DFT results

| Formula | Symmetry | System | Functional | Typical Mg–Mg NN distance [Å] | Typical d$_{NN}$(Mg→Mo) [Å] | Typical Mo–Mo NN distance [Å] |
|---|---|---|---|---|---|---|
| Mo | Im-3m | randomly placed Mg atoms on Mo sites, 6.0 per 100 lattice sites | DFT (PBEsol) | 3.18 | 2.74 | 2.66 |